Computed values

crystal & symmetry & theory & E$_f$ [eV atom⁻¹] & observed \\
\hline
PbSe & R3m & DFT-PBE & -0.47 & PbSe (clausthalite, Fm-3m): formation enthalpy -100 kJ/mol (298.15 K) \\